DFT results

## Mg<sub>2</sub>Pb<sub>3</sub>S<sub>6</sub>Sn (P3m1), neutral S self-interstitial, 36 atoms per supercell, pure elements as reference
TPSS results
remark: doubtful: it includes the strain energy of another functional's geometry
formation energy: 1.1 eV

## InGaZnO4 (R3m), neutral H interstitial, 28-atom cell, from the pure elements
PBEsol results
formation energy: 0.9 eV

## S<sub>2</sub>Se<sub>2</sub>SnZr, neutral vacancy on the Se sublattice in a sheet, 36 atoms per supercell, pure elements as reference
r2SCAN results
remark: doubtful: it includes the strain energy of another functional's geometry
formation energy: 1.0 eV

## PbSSnTe (R3m), neutral vacancy on the S sublattice, 28 atoms per supercell, pure elements as reference
PBEsol results
remark: doubtful: it includes the strain energy of another functional's geometry
formation energy: 2.5 eV

## CSnTi<sub>2</sub> MAX phase, neutral vacancy on the Ti sublattice, 32 atoms per supercell, pure elements as reference
PBE results
formation energy: 3.8 eV

## fluorite-type LuH2 (Fm-3m), neutral Lu vacancy, 24-atom cell, H-rich
r2SCAN results
formation energy: 1.1 eV

## InAlPAs (Cc), neutral Al-on-As antisite, 32-atom cell, from the pure elements
PBEsol results
formation energy: 3.1 eV

## GeO<sub>4</sub>Si (P-42<sub>1</sub>m), neutral vacancy on the Ge sublattice, 24 atoms per supercell, pure elements as reference
MACE-MPA-0 (machine-learned potential) results
formation energy: 10.5 eV

## MoS<sub>2</sub>Se<sub>2</sub>Ta (P-6m2), neutral antisite Se on the Mo sublattice, 24 atoms per supercell, pure elements as reference
rev-vdW-DF2 results
remark: doubtful: it includes the strain energy of another functional's geometry
formation energy: 4.9 eV

## rock-salt barium monosulfide, neutral Cu in an interstitial position, supercell of 32 atoms, under sulfur-rich conditions
PBEsol results
formation energy: 1.8 eV

## C<sub>2</sub>NbTa (P4/mmm), neutral antisite Nb on the Ta sublattice, 32 atoms per supercell, pure elements as reference
PBE results
remark: doubtful: it includes the strain energy of another functional's geometry
formation energy: 0.1 eV

## half-Heusler BiNiY (F-43m), neutral B in an interstitial position, 24 atoms per supercell, pure elements as reference
PBEsol results
formation energy: 3.5 eV